Computed values

| compound | space group | case | method | remark | result |
|---|---|---|---|---|---|
| monoclinic intermetallic Bi$_8$PdRh$_3$ | C2/m | - | PET-MAD-S 1.6 (machine-learned potential) | doubtful: the cell and its end members may not have kept one structure | excess enthalpy over a mechanical mixture of I4/mmm Bi$_2$Pd and I4/mmm Bi$_2$Rh -1.183 meV atom⁻¹ |
| monoclinic La$_2$Fe$_2$Al$_2$C (lanthanum iron aluminum carbide) | C2/m | (001) in-plane biaxial strain of -0.8% | PBEsol | - | N(E) within ~0.2 eV of E$_F$ 0.733 states/eV per atom; energy difference ΔE with respect to the unstrained lattice 1.141 meV atom⁻¹; average in-plane stress (tensile positive) -1.260 GPa |